Formula, Case, Theory, Remark, Result
reaction Ru(tmm)(CO)3* → Ru(tmm)(CO)2* + CO* on Ru(0001), tmm: trimethylenemethane, optB88-vdW//rev-vdW-DF2, the same calculation in rev-vdW-DF2 missed its lab check; the saddle is mainly another motion than the bond's breaking, barrier height from the adsorbed reactant to the transition state 0.24 eV; TS energy vs. gas-phase reactant -2.98 eV
Al(N(CH₃)₂)2Br* → Al(N(CH₃)₂)Br* + N(CH₃)₂* on the Al-terminated Al₃Ta(110) surface, -, optB88-vdW//rev-vdW-DF2, the same calculation in rev-vdW-DF2 missed its lab check, barrier height from the adsorbed reactant to the transition state 0.98 eV; TS energy vs. gas-phase reactant -2.19 eV
the reaction Rh(cyclo[C(CHCH3)CHCHCHCH])(cod)* → Rh(cod)* + cyclo[C(CHCH3)CHCHCHCH]* on Rh(111), "cod: 1,5-cyclooctadiene", optB88-vdW//rev-vdW-DF2, the same calculation in rev-vdW-DF2 missed its lab check, barrier height from the adsorbed reactant to the transition state 0.05 eV
decomposition of adsorbed Mo(CO)₂ to adsorbed Mo(CO) and adsorbed CO on the Mo(110) surface, -, RPBE//rev-vdW-DF2, an earlier saddle may be higher; the saddle is mainly another motion than the bond's breaking, barrier height from the adsorbed reactant to the transition state 0.39 eV
reaction [CH3][N]1[Si]2[N]([CH3])[C]12[CH3]* → cyclo[C(CH3)N(CH3)SiN(CH3)]* on Ir(111), -, r2SCAN+rVV10//rev-vdW-DF2, the same calculation in rev-vdW-DF2 missed its lab check; an earlier saddle may be higher; further bonds break past the saddle, barrier height from the adsorbed reactant to the transition state 1.07 eV
formation of acac* and O* from CH₃C(O)₂CHC(CH₃)O* on the (111) surface of Cu, acac: acetylacetonate, r2SCAN+rVV10//rev-vdW-DF2, the same calculation in rev-vdW-DF2 missed its lab check, barrier height from the adsorbed reactant to the transition state 0.32 eV
reaction Mo(N(CH3)2)2(NH3)* → Mo(N(CH3)2)2(NH2)* + H* on Mo/N-terminated β-Mo2N(001), -, optB88-vdW//rev-vdW-DF2, "the same calculation in rev-vdW-DF2 missed its lab check; the barrier may be too low, as DFT didn't follow the whole path", barrier height from the adsorbed reactant to the transition state 0.84 eV
elementary step CH₂CH* + * → CH₂C* + H* on θ-CuAl₂(001) with Al termination, -, optB88-vdW//rev-vdW-DF2, the same calculation in rev-vdW-DF2 missed its lab check, barrier height from the adsorbed reactant to the transition state 1.22 eV
the reaction SiCl3* → SiCl2* + Cl* on Si-terminated NbSi2(10-12), -, RPBE//rev-vdW-DF2, -, barrier height from the adsorbed reactant to the transition state 0.20 eV
reaction Ti(C6H6)* → Ti(cyclo[CCHCHCHCHCH])* + H* on N/Ti-terminated TiN(100), -, rev-vdW-DF2, this method missed its lab check, barrier height from the adsorbed reactant to the transition state 1.53 eV
dissociation of adsorbed Co(CH₃N(CH₂)CH₂CH₂N(CH₃)CH₃) into adsorbed Co and adsorbed CH₃N(CH₂)CH₂CH₂N(CH₃)CH₃ on Co/Si-terminated CoSi(100), -, r2SCAN+rVV10//rev-vdW-DF2, "the same calculation in rev-vdW-DF2 missed its lab check; the energy of spin polarization is rev-vdW-DF2's; may be too high, as its change with spin is borrowed; DFT didn't follow the whole path; the slab's lower magnetic state isn't used", barrier height from the adsorbed reactant to the transition state 2.39 eV
CH₃CHNCH₃* → CH₃CNCH₃* + H* on Al/Ni-terminated NiAl(110), -, rev-vdW-DF2, this method missed its lab check, barrier height from the adsorbed reactant to the transition state 0.47 eV; TS energy vs. gas-phase reactant -0.50 eV